{"formula": "tetragonal GeO2", "case": "substitutional yttrium impurity at the germanium site (Y(Ge)), charge 0, spin 1/2, about Cs symmetry, nucleus: Ge with 6 O at 1.87 to 1.92 Å, 3.22 Å from the atom with the most spin", "xc": "DD-PBE0 on HSE06 geometries", "remark": "the isotropic part lacks core polarization", "isotropic ⁷³Ge hyperfine constant [MHz]": 1.26, "⁷³Ge axial hyperfine parameter b (defined by A∥ = a + 2b) [MHz]": -0.06}
{"formula": "diamond-cubic Ge", "sg": "Fd-3m", "case": "Cu on Ge's site, at the measured lattice, charge -2, spin 1/2, about Cs symmetry, nucleus: Ge with 4 Ge at 2.45 to 2.47 Å, 5.95 Å from the atom with the most spin, mean of 2 alike", "xc": "DD-PBE0 on HSE06 geometries", "remark": "probably depends on the cell's size; sensitive to the k-mesh; the isotropic part lacks core polarization", "isotropic ⁷³Ge hyperfine constant [MHz]": -10.6, "⁷³Ge axial hyperfine parameter b (defined by A∥ = a + 2b) [MHz]": -2.05}
{"formula": "zinc-blende SiGe", "sg": "F-43m", "case": "substitutional manganese impurity at the silicon site (Mn(Si)), an ordered alloy, charge +1, spin 1, about Td symmetry, nucleus: Ge with 4 Si at 2.40 to 2.41 Å, 6.07 Å from the atom with the most spin, mean of 12 alike", "xc": "r2SCAN on HSE06 geometries", "remark": "may be spin-contaminated; the isotropic part lacks core polarization", "isotropic ⁷³Ge hyperfine constant [MHz]": 0.61, "⁷³Ge axial hyperfine parameter b (defined by A∥ = a + 2b) [MHz]": 0.66}
{"formula": "Si", "case": "selenium–germanium defect pair (Se(Si)–Ge(Si)), charge +1, spin 1/2, about C3v symmetry, nucleus: Ge with 3 Si at 2.37 to 2.38 Å and 1 Se at 2.66 Å, part of the defect and with the most spin", "xc": "DD-PBE0 on HSE06 geometries", "remark": "probably depends on the cell's size; the isotropic part lacks core polarization", "isotropic ⁷³Ge hyperfine constant [MHz]": -6.61, "⁷³Ge axial hyperfine parameter b (defined by A∥ = a + 2b) [MHz]": -6.55}